crystal	space group	functional	result
BiCd₂O₂(AsO₄)	Cmc2₁, #36	r²SCAN+rVV10	electron effective mass for density of states calculations 0.79 m0; hole DOS mass 11.16 m0; smallest vertical gap to the next band up among states near the conduction band edge 1.51 eV; effective electron mass mn* in the direction of lowest mass 0.50 m0; largest principal value of the conduction-band effective mass tensor 1.22 m0; energy separation between the CBM and the opposite-spin conduction band edge 0.00 eV
SrCu₂SiS₄	P3₁21, #152	a calculation of effective masses (r²SCAN on HSE06's structure, without spin-orbit coupling)	electron effective mass for density of states calculations 0.57 m0; hole DOS mass 1.98 m0; direction-averaged hole mass 1.62 m0; smallest vertical gap to the next band up among states near the conduction band edge 0.00 eV; effective electron mass mn* in the direction of lowest mass 0.43 m0; largest principal value of the conduction-band effective mass tensor 0.57 m0
SrLaAuS₃ (strontium lanthanum gold sulfide)	Cmcm, #63	r²SCAN+rVV10, without spin-orbit coupling, at 300 K	electron effective mass for density of states calculations 0.32 m0; hole DOS mass 1.36 m0
hexagonal ErInO₃	-	r²SCAN+rVV10	electron effective mass for density of states calculations 0.37 m0; hole DOS mass 7.33 m0; smallest vertical gap to the next band up among states near the conduction band edge 0.96 eV; effective electron mass mn* in the direction of lowest mass 0.38 m0; largest principal value of the conduction-band effective mass tensor 0.40 m0; energy separation between the CBM and the opposite-spin conduction band edge 0.00 eV
rocksalt magnesium monosulfide	-	r²SCAN+rVV10	electron effective mass for density of states calculations 0.77 m0; hole DOS mass 3.55 m0; smallest vertical gap to the next band up among states near the conduction band edge 1.32 eV; effective electron mass mn* in the direction of lowest mass 0.36 m0; largest principal value of the conduction-band effective mass tensor 0.36 m0; energy separation between the CBM and the opposite-spin conduction band edge 0.00 eV
PbB₂Se₄	P2₁/c, #14	r2SCAN	electron effective mass for density of states calculations 2.46 m0; hole DOS mass 1.43 m0; smallest vertical gap to the next band up among states near the conduction band edge 0.00 eV; effective electron mass mn* in the direction of lowest mass 0.32 m0; largest principal value of the conduction-band effective mass tensor 4.81 m0; energy separation between the CBM and the opposite-spin conduction band edge 0.00 eV
CsCd(NO₃)Br₂	P6₃/mmc, #194	r²SCAN+rVV10	electron effective mass for density of states calculations 2.05 m0; hole DOS mass 6.78 m0; smallest vertical gap to the next band up among states near the conduction band edge 0.00 eV; effective electron mass mn* in the direction of lowest mass 1.53 m0; largest principal value of the conduction-band effective mass tensor 5.10 m0; energy separation between the CBM and the opposite-spin conduction band edge 0.00 eV
LiSr₂ReN₄ (lithium strontium rhenium nitride)	P2₁/m, #11	r²SCAN+rVV10, without spin-orbit coupling, at 300 K	electron effective mass for density of states calculations 0.95 m0; hole DOS mass 4.42 m0
ordered Mg₀.₂₅Cd₀.₂₅Zn₀.₅S	I4̄2m, #121	r²SCAN+rVV10	electron effective mass for density of states calculations 0.22 m0; hole DOS mass 2.30 m0; smallest vertical gap to the next band up among states near the conduction band edge 1.16 eV; effective electron mass mn* in the direction of lowest mass 0.22 m0; largest principal value of the conduction-band effective mass tensor 0.23 m0; energy separation between the CBM and the opposite-spin conduction band edge 0.00 eV
CuAlP₂S₆	R3, #146	r2SCAN	electron effective mass for density of states calculations 0.46 m0; hole DOS mass 5.19 m0; smallest vertical gap to the next band up among states near the conduction band edge 1.06 eV; effective electron mass mn* in the direction of lowest mass 0.26 m0; largest principal value of the conduction-band effective mass tensor 1.61 m0; energy separation between the CBM and the opposite-spin conduction band edge 0.00 eV
CsCd(NO₃)Cl₂	P6₃/mmc, #194	r²SCAN+rVV10	electron effective mass for density of states calculations 2.08 m0; hole DOS mass 23.40 m0; smallest vertical gap to the next band up among states near the conduction band edge 0.00 eV; effective electron mass mn* in the direction of lowest mass 1.66 m0; largest principal value of the conduction-band effective mass tensor 4.68 m0; energy separation between the CBM and the opposite-spin conduction band edge 0.00 eV
βII-lithium zinc orthosilicate	-	a calculation of effective masses (r²SCAN on HSE06's structure, without spin-orbit coupling)	electron effective mass for density of states calculations 0.46 m0; hole DOS mass 6.60 m0; direction-averaged hole mass 4.68 m0; smallest vertical gap to the next band up among states near the conduction band edge 2.59 eV; effective electron mass mn* in the direction of lowest mass 0.41 m0; largest principal value of the conduction-band effective mass tensor 0.52 m0
BiIn₈Ga₁₆Al₇O₄₈	C2, #5	r²SCAN, without spin-orbit coupling, at 300 K	electron effective mass for density of states calculations 0.38 m0; hole DOS mass 7.51 m0
strontium zincate	Pnma, #62	r²SCAN+rVV10	electron effective mass for density of states calculations 0.34 m0; hole DOS mass 6.99 m0; smallest vertical gap to the next band up among states near the conduction band edge 1.26 eV; effective electron mass mn* in the direction of lowest mass 0.31 m0; largest principal value of the conduction-band effective mass tensor 0.39 m0; energy separation between the CBM and the opposite-spin conduction band edge 0.00 eV
β-plumbous oxide	-	r2SCAN	electron effective mass for density of states calculations 0.88 m0; hole DOS mass 7.72 m0; ⟨mh*⟩ (r²SCAN) 3.47 m0; smallest vertical gap to the next band up among states near the conduction band edge 0.00 eV; effective electron mass mn* in the direction of lowest mass 0.25 m0; largest principal value of the conduction-band effective mass tensor 0.45 m0
CuAlTe2	I-42d	r²SCAN+rVV10	electron effective mass for density of states calculations 1.32 m0; hole DOS mass 0.76 m0; smallest vertical gap to the next band up among states near the conduction band edge 0.00 eV; effective electron mass mn* in the direction of lowest mass 0.36 m0; largest principal value of the conduction-band effective mass tensor 0.46 m0; energy separation between the CBM and the opposite-spin conduction band edge 0.00 eV
KY2AgS4	Cmcm	r²SCAN+rVV10, without spin-orbit coupling, at 300 K	electron effective mass for density of states calculations 1.80 m0; hole DOS mass 1.23 m0
In₂HfS₃ (indium hafnium sulfide)	P2₁/m, #11	a calculation of effective masses (r²SCAN on HSE06's structure, without spin-orbit coupling)	electron effective mass for density of states calculations 0.78 m0; hole DOS mass 0.58 m0; direction-averaged hole mass 0.36 m0; smallest vertical gap to the next band up among states near the conduction band edge 0.00 eV; effective electron mass mn* in the direction of lowest mass 0.19 m0; largest principal value of the conduction-band effective mass tensor 1.25 m0
Ba₂(O₂)F₂	C2/m, #12	r²SCAN+rVV10	electron effective mass for density of states calculations 0.98 m0; hole DOS mass 12.77 m0; smallest vertical gap to the next band up among states near the conduction band edge 0.81 eV; effective electron mass mn* in the direction of lowest mass 0.72 m0; largest principal value of the conduction-band effective mass tensor 1.79 m0; energy separation between the CBM and the opposite-spin conduction band edge 0.00 eV
bismuth diselenide	C2/m, #12	r2SCAN	electron effective mass for density of states calculations 0.92 m0; hole DOS mass 0.67 m0; ⟨mh*⟩ (r²SCAN) 0.29 m0; smallest vertical gap to the next band up among states near the conduction band edge 0.19 eV; effective electron mass mn* in the direction of lowest mass 0.22 m0; largest principal value of the conduction-band effective mass tensor 0.68 m0
CuAlTeS	I2₁2₁2₁, #24	r²SCAN+rVV10	electron effective mass for density of states calculations 0.26 m0; hole DOS mass 1.09 m0; smallest vertical gap to the next band up among states near the conduction band edge 1.45 eV; effective electron mass mn* in the direction of lowest mass 0.26 m0; largest principal value of the conduction-band effective mass tensor 0.28 m0; energy separation between the CBM and the opposite-spin conduction band edge 0.00 eV
Mg₃MoO₆ (magnesium molybdenum oxide)	R3̄, #148	r²SCAN+rVV10	electron effective mass for density of states calculations 8.60 m0; hole DOS mass 8.99 m0; smallest vertical gap to the next band up among states near the conduction band edge 0.00 eV; effective electron mass mn* in the direction of lowest mass 2.93 m0; largest principal value of the conduction-band effective mass tensor 3.57 m0; energy separation between the CBM and the opposite-spin conduction band edge 0.00 eV
Ba2Bi2O5	P21/c	r²SCAN+rVV10	electron effective mass for density of states calculations 0.59 m0; hole DOS mass 1.63 m0; smallest vertical gap to the next band up among states near the conduction band edge 1.03 eV; effective electron mass mn* in the direction of lowest mass 0.42 m0; largest principal value of the conduction-band effective mass tensor 0.73 m0; energy separation between the CBM and the opposite-spin conduction band edge 0.00 eV
SrCu₂GeS₄	P3₁21, #152	a calculation of effective masses (r²SCAN on HSE06's structure, without spin-orbit coupling)	electron effective mass for density of states calculations 0.49 m0; hole DOS mass 1.46 m0; direction-averaged hole mass 1.16 m0; smallest vertical gap to the next band up among states near the conduction band edge 0.44 eV; effective electron mass mn* in the direction of lowest mass 0.44 m0; largest principal value of the conduction-band effective mass tensor 0.44 m0
CsTbS₂ (cesium terbium sulfide)	P6₃/mmc, #194	r2SCAN	electron effective mass for density of states calculations 1.20 m0; hole DOS mass 3.77 m0; smallest vertical gap to the next band up among states near the conduction band edge 0.30 eV; effective electron mass mn* in the direction of lowest mass 0.49 m0; largest principal value of the conduction-band effective mass tensor 0.57 m0; energy separation between the CBM and the opposite-spin conduction band edge 0.00 eV
strontium dialuminate	C2/c, #15	r²SCAN+rVV10	electron effective mass for density of states calculations 0.43 m0; hole DOS mass 6.45 m0; smallest vertical gap to the next band up among states near the conduction band edge 2.43 eV; effective electron mass mn* in the direction of lowest mass 0.42 m0; largest principal value of the conduction-band effective mass tensor 0.45 m0; energy separation between the CBM and the opposite-spin conduction band edge 0.00 eV
Mg₃Nb₆O₁₁ (magnesium niobium oxide)	P3̄m1, #164	r²SCAN, without spin-orbit coupling, at 300 K	electron effective mass for density of states calculations 2.80 m0; hole DOS mass 3.23 m0
ZnBe2Se3	Fdd2	r²SCAN+rVV10	electron effective mass for density of states calculations 0.43 m0; hole DOS mass 1.32 m0; smallest vertical gap to the next band up among states near the conduction band edge 0.00 eV; effective electron mass mn* in the direction of lowest mass 0.28 m0; largest principal value of the conduction-band effective mass tensor 0.79 m0; energy separation between the CBM and the opposite-spin conduction band edge 0.00 eV
In₄SnS₄ (indium tin sulfide)	Pa3̄, #205	r2SCAN	electron effective mass for density of states calculations 0.19 m0; hole DOS mass 3.14 m0; smallest vertical gap to the next band up among states near the conduction band edge 0.79 eV; effective electron mass mn* in the direction of lowest mass 0.19 m0; largest principal value of the conduction-band effective mass tensor 0.19 m0; energy separation between the CBM and the opposite-spin conduction band edge 0.00 eV
cubic SrSnO3	Pm-3m	r²SCAN+rVV10	electron effective mass for density of states calculations 0.23 m0; hole DOS mass 5.35 m0; smallest vertical gap to the next band up among states near the conduction band edge 3.45 eV; effective electron mass mn* in the direction of lowest mass 0.24 m0; largest principal value of the conduction-band effective mass tensor 0.24 m0; energy separation between the CBM and the opposite-spin conduction band edge 0.00 eV
Pb₃TeSe₂	P3̄m1, #164	r2SCAN	electron effective mass for density of states calculations 0.36 m0; hole DOS mass 0.35 m0; ⟨mh*⟩ (r²SCAN) 0.16 m0; smallest vertical gap to the next band up among states near the conduction band edge 0.94 eV; effective electron mass mn* in the direction of lowest mass 0.16 m0; largest principal value of the conduction-band effective mass tensor 0.18 m0
La3MgAlS7	P63	a calculation of effective masses (r²SCAN on HSE06's structure, without spin-orbit coupling)	electron effective mass for density of states calculations 1.61 m0; hole DOS mass 1.81 m0; direction-averaged hole mass 1.26 m0; smallest vertical gap to the next band up among states near the conduction band edge 0.22 eV; effective electron mass mn* in the direction of lowest mass 1.15 m0; largest principal value of the conduction-band effective mass tensor 1.15 m0